First-principles data

BaBi2 [#139] / r²SCAN+rVV10 / volume: 41.1 Å³ per atom
YWB4 [#55] / hybrid DFT (HSE06) / volume: 10.5 Å³ per atom
Cs2PtC18H18Br6 [P-3m1] / r²SCAN+rVV10 / volume: 12.2 Å³ per atom
SrMn2O3 [#71] / r²SCAN+U / volume: 13.1 Å³ per atom
Mg5Sn3(CN2)2N6 [#166] / DFT (PBEsol) / volume: 11.0 Å³ per atom
Ca3InO4 [#225] / DFT (r2SCAN) / volume: 14.1 Å³ per atom
BaScHfSbSe6 [#7] / HSEsol / volume: 26.6 Å³ per atom
MoNCl [#11] / DFT (r2SCAN) / volume: 16.6 Å³ per atom
La3CCl3 [I4132] / DFT (r2SCAN) / volume: 26.3 Å³ per atom
Na4SnGeBr2Cl6 [#8] / r²SCAN+rVV10 / volume: 26.3 Å³ per atom
LiW2O6 [#136] / DFT (r2SCAN) / volume: 11.1 Å³ per atom
Cs2CuTaSe4 [#70] / DFT (r2SCAN) / volume: 34.5 Å³ per atom